Simulation summary

1. clean molybdenum (110) surface, ordered monolayer of the phosphonic acid C12H27O3P (R-PO(OH)2 → RPO3* + H2, R = dodecyl), 4.77 molecules per nm², 1 per cell: rev-vdW-DF2 N_gauche in the tails 0 per cell, average number of bonds formed with the substrate 3 per molecule, mean molecule–substrate oxygen–molybdenum bond distance 2.04 Å